| formula | space group | case | functional | surface energy [J/m²] |
|---|---|---|---|---|
| Nb4NiSi (310) | #124 | without spin polarization | DFT (r2SCAN) | 2.78 |
| Ti2Ge (111) | #140 | - | DFT (r2SCAN) | 2.08 |
| V6CoSi (111) | #200 | - | DFT (r2SCAN) | 2.74 |
| Hf10Ga3Sb3 (10-12) | #189 | - | DFT (r2SCAN) | 1.66 |
| ZnMoB4C16N16 (0001) | #164 | - | r²SCAN+rVV10 | 0.23 |
| Sr2Ti6O13 (401) | #12 | - | DFT (r2SCAN) | 0.93 |
| Ho2Sn2O7 | Fd-3m | (111) surface | DFT (r2SCAN) | 1.36 |
| BN (110) | #216 | different surface termination | DFT (r2SCAN) | 2.98 |